DFT results

Bi in fcc Cu at the Σ = 11 symmetric tilt boundary, GB plane (332), rotation axis [1-10], one solute per 1.20 nm² of boundary area; RPBE (remark: only its sign in r2SCAN was checked against measurements); ΔW_sep per solute atom (Rice-Wang), as-cleaved solute site, negative for embrittlement: -1.15 eV
Ni substituting for Si at the Σ5 (310)[001] symmetric tilt grain boundary in fluorite CoSi2, one solute per 0.89 nm² of boundary area; RPBE (remark: not checked against measurements; the host has moments that may be an artifact; the fracture surfaces are metastable); free-surface minus interface segregation energy per solute atom (Rice-Wang, negative = embrittling), with the most stable site on either fracture surface: -0.39 eV
Ta segregated at the Σ9 (114)[1-10] symmetric tilt grain boundary in fcc Ir, one solute per 1.25 nm² of boundary area; r2SCAN meta-GGA (remark: only its sign was checked against measurements; the parted cell's thin grains changed as it relaxed); free-surface minus interface segregation energy per solute atom (Rice-Wang, negative = embrittling), with the most stable site on either fracture surface: 0.08 eV; solute-induced change in work of separation, with the solute at its most stable site on either fracture surface: 0.01 J m⁻²
Ta at the coincidence interface of Rh(111) with Ta-terminated WC-type TaN(0001), 1 solute per 1.00 nm², 16:13 surface unit cell match, twist angle 13.9°, TaN strain 1.5% and 1.5%; RPBE (remark: the same calculation in r2SCAN missed its lab check; an idealized interface, with no sites tried inside the TaN; the conductor would break within itself first); Rice-Wang change in work of separation per solute atom, solute on the Rh fracture surface (negative if embrittling): -0.43 eV
Zr on the Al site at the (112)[1-10] symmetric tilt grain boundary in θ-CuAl2, one solute per 0.83 nm² of boundary area; r2SCAN meta-GGA (remark: not checked against measurements; the fracture surfaces are metastable); free-surface minus interface segregation energy per solute atom (Rice-Wang, negative = embrittling), with the most stable site on either fracture surface: 0.15 eV; solute-induced change in work of separation, with the solute at its most stable site on either fracture surface: 0.03 J m⁻²; E(solute at its most stable site on either fracture surface) − E(solute substituted in bulk CuAl2): -0.15 eV
Pnma NiSi(010) ∥ TaN(0001) (WC-type, Ta-terminated) coincidence interface with P on an Si site, 1 solute per 1.42 nm², 5:19 surface unit cell match, twist angle 7.4°, TaN strain 3.5% and -3%; r2SCAN meta-GGA (remark: this method missed its lab check; an idealized interface, with no sites tried inside the TaN; the host has moments that may be an artifact; the conductor would break within itself first); Δ(2γ_int) per solute atom in the Rice-Wang model, solute on the NiSi fracture surface (negative = embrittling): -0.68 eV; ΔW_sep (solute on the NiSi fracture surface): -0.08 J m⁻²
O at the fcc Au Σ5 (210)[001] symmetric tilt GB, one solute per 0.76 nm² of boundary area; RPBE (remark: only its sign in r2SCAN was checked against measurements); free-surface minus interface segregation energy per solute atom (Rice-Wang, negative = embrittling), with the most stable site on either fracture surface: -0.83 eV
tungsten substituting for aluminum at the coincidence interface of NiAl(110) with body-centered cubic tantalum (110), Γ = 1/0.70 atoms/nm², 2:3 interface supercell, twisted by 0°, Ta lattice strained 0.1% and 0.1%; RPBE (remark: the same calculation in r2SCAN missed its lab check; an idealized interface, with no sites tried inside the Ta; the conductor would break within itself first); Rice-Wang change in work of separation per solute atom, solute on the Ta fracture surface (negative if embrittling): 2.13 eV
interstitial B at the coincidence interface of Al3Sc(111) with Si-terminated 3C-SiC(111), 1 solute per 1.16 nm², 4:13 surface unit cell match, twist angle 13.9°, SiC strain 4.1% and 4.1%; r2SCAN meta-GGA (remark: this method missed its lab check; an idealized interface, with no sites tried inside the SiC; the conductor would break within itself first; includes a transfer of charge that parted faces wouldn't have); Δ(2γ_int) per solute atom in the Rice-Wang model, solute on the SiC fracture surface (negative = embrittling): -0.92 eV; ΔW_sep (solute on the SiC fracture surface): -0.13 J m⁻²
sulfur substituting for nickel at the coincidence interface of NiAl(110) with N-terminated wurtzite-type AlN(000-1), 1 solute per 0.93 nm², 8:11 surface unit cell match, twist angle 12.4°, AlN strain 3.7% and -2.7%; DFT (PBEsol) (remark: the same calculation in r2SCAN missed its lab check; an idealized interface, with no sites tried inside the AlN; the conductor would break within itself first); Δ(2γ_int) per solute atom in the Rice-Wang model, solute on the NiAl fracture surface (negative = embrittling): -0.61 eV
Zr at the (21-31) twin boundary in hcp Ru, one solute per 0.93 nm² of boundary area; r2SCAN meta-GGA (remark: only its sign was checked against measurements; the host has moments that may be an artifact); free-surface minus interface segregation energy per solute atom (Rice-Wang, negative = embrittling), with the most stable site on either fracture surface: -0.69 eV; solute-induced change in work of separation, with the solute at its most stable site on either fracture surface: -0.12 J m⁻²
Sc at the coincidence interface between Cu(111) and bcc Ta(110), Γ = 1/0.78 atoms/nm², 14:10 interface supercell, twisted by 10.2°, Ta lattice strained 3.1% and -2.7%; RPBE (remark: the same calculation in r2SCAN missed its lab check; an idealized interface, with no sites tried inside the Ta; the conductor would break within itself first); Rice-Wang change in work of separation per solute atom, solute on the Ta fracture surface (negative if embrittling): 0.54 eV
ruthenium substituting for scandium at the coincidence interface of Al3Sc(111) with two graphene layers, one solute atom in 0.87 nm², cells matched 3:16 at the surfaces, in-plane twist 30°, graphene strains 1.8% and 1.8%; r²SCAN+rVV10 (remark: the same calculation in r2SCAN missed its lab check; an idealized interface, with no sites tried inside the graphene); Δ(2γ_int) per solute atom in the Rice-Wang model, solute on the Al3Sc fracture surface (negative = embrittling): -0.02 eV; ΔW_sep (solute on the Al3Sc fracture surface): 0.00 J m⁻²
Mn at the Ru(0001)/N-terminated wurtzite AlN(000-1) coincidence interface, 1 solute per 0.76 nm², 4:3 surface unit cell match, twist angle 30°, AlN strain 0.5% and 0.5%; RPBE (remark: the same calculation in r2SCAN missed its lab check; an idealized interface, with no sites tried inside the AlN; includes a transfer of charge that parted faces wouldn't have); Δ(2γ_int) per solute atom in the Rice-Wang model, solute on the AlN fracture surface (negative = embrittling): -1.58 eV
Mg at the Mo/β-Si3N4 coincidence phase boundary, (110) plane of Mo against (0001) plane of β-Si3N4, 1 solute per 1.05 nm², 15:2 surface unit cell match, twist angle 19.5°, Si3N4 strain 3.6% and 1.5%; DFT (PBEsol) (remark: the same calculation in r2SCAN missed its lab check; an idealized interface, with no sites tried inside the Si3N4; the fracture surfaces are metastable; the parted face has a broken bond, near which the guest sits; includes a transfer of charge that parted faces wouldn't have); Δ(2γ_int) per solute atom in the Rice-Wang model, solute on the Si3N4 fracture surface (negative = embrittling): -2.67 eV
interstitial B at the coincidence interface of Al-terminated θ-CuAl2(001) with N-terminated WC-type TaN(0001), one solute atom per 1.08 nm², matched at 3:15 surface cells, rotated by 15°, TaN strained by 0.1% and -3.7%; r2SCAN meta-GGA (remark: this method missed its lab check; an idealized interface, with no sites tried inside the TaN; may depend strongly on the coverage; the conductor would break within itself first; the fracture surfaces are metastable); Δ(2γ_int) per solute atom in the Rice-Wang model, solute on the TaN fracture surface (negative = embrittling): -2.35 eV; ΔW_sep (solute on the TaN fracture surface): -0.35 J m⁻²
C54 TiSi2 with Ru substituted on Ti sites at the (113) twin boundary, Γ = 1/0.72 atoms/nm², orthorhombic axes labelled so that a < b < c; DFT (PBEsol) (remark: not checked against measurements; the fracture surfaces are metastable); free-surface minus interface segregation energy per solute atom (Rice-Wang, negative = embrittling), with the most stable site on either fracture surface: 0.19 eV
Ru at the coincidence interface of Rh(111) with Ti(0001), one solute atom per 1.00 nm², matched at 16:13 surface cells, rotated by 13.9°, Ti strained by 1.6% and 1.6%; r2SCAN meta-GGA (remark: this method missed its lab check; an idealized interface, with no sites tried inside the Ti; a lower structure may exist; the conductor would break within itself first); Rice-Wang change in work of separation per solute atom, solute on the Ti fracture surface (negative if embrittling): -0.21 eV; Δ(2γ_int), solute on the Ti fracture surface: -0.03 J m⁻²
Co segregated to the coincidence interface between Rh(111) and TiN(001), 1 solute per 1.00 nm², 16:11 surface unit cell match, twist angle 4.3°, TiN strain 2.4% and -0.8%; DFT (PBEsol) (remark: the same calculation in r2SCAN missed its lab check; an idealized interface, with no sites tried inside the TiN); Δ(2γ_int) per solute atom in the Rice-Wang model, solute on the TiN fracture surface (negative = embrittling): 2.91 eV
Mg at the coincidence interface of Rh(111) with O-terminated α-quartz SiO2(0001), one solute atom per 0.81 nm², matched at 13:4 surface cells, rotated by 13.9°, SiO2 strained by -1.5% and -1.5%; RPBE (remark: the same calculation in r2SCAN missed its lab check; an idealized interface, with no sites tried inside the SiO2; a lower, rearranged form isn't counted; the fracture surfaces are metastable; the bare oxygen-rich face may have a lower form); Rice-Wang change in work of separation per solute atom, solute on the Rh fracture surface (negative if embrittling): 1.71 eV
Mo at the Cu/TaN coincidence phase boundary, (111) plane of Cu against the Ta-terminated (0001) plane of WC-type TaN, 1 solute per 0.66 nm², 4:3 surface unit cell match, twist angle 30°, TaN strain -0.6% and -0.6%; r2SCAN meta-GGA (remark: this method missed its lab check; an idealized interface, with no sites tried inside the TaN; the host has moments that may be an artifact; the conductor would break within itself first); Δ(2γ_int) per solute atom in the Rice-Wang model, solute on the TaN fracture surface (negative = embrittling): 0.25 eV; ΔW_sep (solute on the TaN fracture surface): 0.06 J m⁻²
interstitial O at the (110) twin boundary in NiSi with the MnP structure, one solute per 0.68 nm² of boundary area; RPBE (remark: not checked against measurements; may depend strongly on the coverage; the fracture surfaces are metastable); free-surface minus interface segregation energy per solute atom (Rice-Wang, negative = embrittling), with the most stable site on either fracture surface: -3.22 eV
interstitial O at the (112)[1-10] symmetric tilt grain boundary in C11b WSi2, one solute atom per 0.82 nm²; DFT (PBEsol) (remark: not checked against measurements); ΔW_sep per solute atom (Rice-Wang), as-cleaved solute site, negative for embrittlement: -1.84 eV
Hf at the Σ11 (332)[1-10] STGB in bcc Mo, one solute per 0.93 nm² of boundary area; DFT (PBEsol) (remark: only its sign in r2SCAN was checked against measurements); ΔW_sep per solute atom (Rice-Wang), as-cleaved solute site, negative for embrittlement: 0.08 eV